First-principles data

According to HSE06, the neutral yttrium vacancy in cubic Y6In2O in Fm-3m, cubic (periodic cell with 36 atoms) has an electronic DOS in a window of about ±0.4 eV centered on the Fermi energy of 0.758 states/eV per atom.
According to HLE17, a neutral interstitial carbon atom in cubic NbRh7 in Fm-3m, cubic (periodic cell with 32 atoms) has an electronic DOS in a window of about ±0.4 eV centered on the Fermi energy of 1.177 states/eV per atom.
At the r2SCAN level, a neutral Au-on-Mg antisite in Mg2Au2Ag in P4/mbm (30-atom cell) shows an electronic DOS in a window of about ±0.4 eV centered on the Fermi energy of 0.279 states/eV per atom.
According to TASK, tetragonal Sr8PtBi5 in I-4, tetragonal has an electronic DOS in a window of about ±0.4 eV centered on the Fermi energy of 0.513 states/eV per atom.
According to r2SCAN, As substituting for Si in Mn2FeSi in I4/mmm (1 in 8) (remark: doubtful) has an electronic DOS in a window of about ±0.4 eV centered on the Fermi energy of 0.618 states/eV per atom, a spin polarisation of the electronic states near the Fermi level of 67.98 %, a total magnetic moment per cell of 17.86 μ_B and a largest atomic spin magnetic moment of 2.935 μ_B.
According to HSE06, lead incorporated on the tin sublattice in tetragonal Ru4Zn2SnGe in P4/mmm, tetragonal (1 of 4 replaced) has an electronic DOS in a window of about ±0.4 eV centered on the Fermi energy of 0.715 states/eV per atom.
At the BEEF-vdW level, Pd substituting for Au in AuCu3 in Pmmm (1 in 8) shows an electronic DOS in a window of about ±0.4 eV centered on the Fermi energy of 0.284 states/eV per atom.
At the HSE06 level, silver incorporated on the copper sublattice in tetragonal La3Cu4Al4 in I-42m, tetragonal (1 of 12 replaced) shows an electronic DOS in a window of about ±0.4 eV centered on the Fermi energy of 0.439 states/eV per atom.
According to r2SCAN+rVV10, MoSi3C4 in Fmm2 has an electronic DOS in a window of about ±0.4 eV centered on the Fermi energy of 0.137 states/eV per atom, a spin polarisation of the electronic states near the Fermi level of 83.46 % and a largest atomic spin magnetic moment of 1.595 μ_B.
At the HSE06 level, NaCl-type scandium monoselenide shows an electronic DOS in a window of about ±0.4 eV centered on the Fermi energy of 0.495 states/eV per atom.
At the r2SCAN+SOC level, aluminum incorporated on the silicon sublattice (next to 3 Hf, 1 Si and 5 Ti) in monoclinic Hf2Ti3Si4 in P21/c, monoclinic (6.25% Al doping) shows an electronic DOS in a window of about ±0.4 eV centered on the Fermi energy of 0.591 states/eV per atom.
At the HSE06 level, a neutral C interstitial in SrAg3Ga2 in P-1 (24-atom cell) shows an electronic DOS in a window of about ±0.4 eV centered on the Fermi energy of 0.349 states/eV per atom.